r²SCAN molecular dynamics run on MoS2 monolayer, one impact of a neutral 50 eV Ar atom, incidence angle 75° from the surface normal, impact parameters 1.74 and 1.81 Å to two top-layer S atoms, slab at 0 K, depth measured from the topmost host atom, positive inward (remark: one trajectory, not a mean) finished: projectile–nearest-atom separation at 26 fs = 2.67 angstrom, projectile–nearest-atom separation at 30.2 fs = 2.67 angstrom, projectile–nearest-atom separation at 44.6 fs = 2.02 angstrom, projectile–nearest-atom separation at 51.6 fs = 2.38 angstrom, projectile–nearest-atom separation at 77.8 fs = 2.20 angstrom, projectile–nearest-atom separation at 99.6 fs = 3.07 angstrom